First-principles data

DFT (PBEsol) predicts that the point defect V(O)^{×} (6-fold site) in Zr2PbBaO6 (space group Pmm2, No. 25) (30-atom host supercell, chemical potentials taken from the elemental phases) has an energy of formation of 6.4 eV. PET-OMat-S (machine-learned potential) gives the point defect V(W)^{×} (site 2 of 2) in W4Ta3 (space group R3, No. 146) (35-atom simulation cell, W-rich chemical potentials) an energy of formation of 3.9 eV. revTPSS predicts that the point defect F(i)^{×} in FeSi-type RuSi (32-atom simulation cell, Si-rich chemical potentials) (remark: doubtful: it includes the strain energy of another functional's geometry) has an energy of formation of 2.3 eV. DFT (PBE) predicts that a neutral Zr vacancy in ZrAl3 (space group C2/m) (32-atom cell, Al-rich) has an energy of formation of 0.8 eV. PET-OMat-S (machine-learned potential) gives the point defect Zr(Ti)^{×} in TiZrN2 (space group P4/mmm, No. 123) (32-atom host supercell, chemical potentials taken from the elemental phases) an energy of formation of -0.2 eV. SevenNet-l3i5 (machine-learned potential) gives the point defect V(F)^{×} in matlockite-type BaFCl (space group P4/nmm, No. 129) (24-atom host supercell, chemical potentials taken from the elemental phases) an energy of formation of 5.3 eV. DFT (PBEsol) gives the point defect V(Cu)^{×} in CuMg6Sb (space group Amm2, No. 38) (32-atom host supercell, chemical potentials taken from the elemental phases) an energy of formation of 0.3 eV. DFT (PBEsol) gives the point defect V(Ag)^{×} (site 2 of 2) in BiIn2Ag3O6 (space group C2/m, No. 12) (36-atom host supercell, chemical potentials taken from the elemental phases) an energy of formation of 1.0 eV. r2SCAN+D3(BJ)-ATM gives a neutral Sn-on-Se antisite (next to 3 Sn) in SnZrS2Se2 (space group P3m1) (24-atom cell, from the pure elements) an energy of formation of 2.0 eV. PET-OMat-S (machine-learned potential) predicts that the point defect V(B)^{×} in LaB4C2 (space group P4/mmm, No. 123) (28-atom host supercell, chemical potentials taken from the elemental phases) has an energy of formation of -0.2 eV. DFT (PBEsol) gives the point defect Cd(i)^{×} in InCdSc6 (space group P-6m2, No. 187) (24-atom host supercell, chemical potentials taken from the elemental phases) an energy of formation of 1.9 eV. PET-OMat-S (machine-learned potential) predicts that the point defect Ga(i)^{×} in AlGaN2 (space group P3m1, No. 156) (36-atom host supercell, chemical potentials taken from the elemental phases) has an energy of formation of 8.4 eV. r2SCAN+rVV10 gives the point defect Al(Sc)^{×} (site 1 of 2) in AlInSc2N4 (space group Cm, No. 8) (32-atom host supercell, chemical potentials taken from the elemental phases) (remark: doubtful: it includes the strain energy of another functional's geometry) an energy of formation of 2.2 eV. DFT (LDA) predicts that the point defect Nb(S)^{×} (next to 2 Mo and 1 W) in MoW2NbS8 (space group Pmm2, No. 25) (24-atom host supercell, chemical potentials taken from the elemental phases) (remark: doubtful: it includes the strain energy of another functional's geometry) has an energy of formation of 3.2 eV. DFT (r2SCAN) gives a neutral Ru-on-Nb antisite in TiNbRu4Al2 (space group R-3m) (32-atom cell, from the pure elements) (remark: doubtful: it includes the strain energy of another functional's geometry) an energy of formation of 2.5 eV. r2SCAN+rVV10 predicts that the point defect V(Ti)^{×} (site 1 of 3) in Ti8Si7Ge (space group C2/m, No. 12) (32-atom host supercell, chemical potentials taken from the elemental phases) (remark: doubtful: it includes the strain energy of another functional's geometry) has an energy of formation of 1.5 eV.